Simulation summary

DFT (r2SCAN) run on hexagonal LaRhSn (P-62m) finished: elastic shear modulus = 33 GPa, elastic modulus = 90 GPa